We ran optB88-vdW on a neutral Y interstitial in CaYSeS (R3m) (28-atom cell) and found that its N(E) within ~0.4 eV of E$_{F}$ is 0.362 states/eV per atom.

When Hf at the Zn position (HfZn) in Cu$_{2}$ZnSnS$_{4}$ (I$\bar{4}$2m) (1 out of 4) is calculated with hybrid DFT (HSE06), the substitution energy is 0.01 eV.

We ran hybrid DFT (HSE06) on Ga substituting for Zn (next to 2 Cu and 10 Zn) in CuZn8 (I4/mmm) (1 in 24) and found that its N(E) within ~0.4 eV of E$_{F}$ is 0.281 states/eV per atom.

We ran DFT (PBEsol) on BaCaAu$_{2}$ (110) (Fm$\bar{3}$m) (10.7 Å thick layer) and found that its surface energy per unit area is 0.42 J/m2.

When MgPdGa (I4mm) is calculated with MACE-MPA-0 (machine-learned potential), the elastic constant C$_{44}$ is 54.72 GPa and the ν$_{H}$ is 0.338.

We ran vdW-DF-cx on the (100) surface of IrPd3 (I4/mmm) (5.8 Å film) and found that its N(E) within ~0.2 eV of E$_{F}$ is 1.906 states/eV per atom.

When Fe3Ir8 (C2/m) is calculated with DFT (PBEsol), the softest optical mode frequency at q = 0 (negative if unstable) is 76.92 cm⁻¹.

We ran SOGGA on ScAu$_{4}$Zn$_{2}$Al (R$\bar{3}$m) and found that its N(E) within ~0.4 eV of E$_{F}$ is 0.378 states/eV per atom.

When Cd at the Ga position (CdGa) in K$_{2}$LiGaAs$_{2}$ (Cmce) (1 out of 4) is calculated with vdW-DF2, the calculated maximum bandgap in the neighbourhood of the Fermi energy is 0.671 eV and the calculated energy gap between occupied and unoccupied states is 0.000 eV.

When the (110) surface of Pb2SeTe (P2/m) (7.7 Å film) is calculated with WC (remark: doubtful: it includes the strain energy of another functional's geometry), the surface energy per unit area is 0.50 J/m2.

When Ni at the Pt position (NiPt) (site 5 of 6) in Pt$_{6}$Pd$_{4}$Si$_{5}$ (C2) (1 out of 12) is calculated with DFT (r2SCAN), the substitution energy is 0.70 eV.

We ran DFT (PBEsol) on LaZn$_{2}$GaAl (Imm2) and found that its N(E) within ~0.2 eV of E$_{F}$ is 0.289 states/eV per atom, its G$_{Hill}$ is 53.28 GPa, its E$_{VRH}$ is 131.5 GPa, its ν$_{H}$ is 0.234, its isotropic aggregate V$_{P}$ is 4.911 km/s and its speed of sound (shear waves, polycrystal) is 2.893 km/s.

When the neutral Sr vacancy (VSr) in SrPdZnGa$_{2}$ (I$\bar{4}$m2) (25 atoms per supercell) is calculated with HISS, the N(E) within ~0.4 eV of E$_{F}$ is 0.353 states/eV per atom.

We ran HSEsol on SrMgCu$_{2}$Ga$_{2}$ (C2/m) and found that its N(E) within ~0.4 eV of E$_{F}$ is 0.325 states/eV per atom.

We ran DFT (PBEsol) on Rh at the Sr position (RhSr) in tetragonal SrHfO$_{3}$ (1 out of 6) (remark: doubtful: the cell, or its vacuum, may be too small for this result) and found that its average bond length at the dopant site (8 nearest neighbors) is 2.615 Å.

When SrCa$_{2}$N$_{2}$ (11$\bar{2}$0) (P$\bar{3}$m1) (11.8 Å thick layer) is calculated with DFT (r2SCAN), the CBM depth below vacuum is 1.84 eV.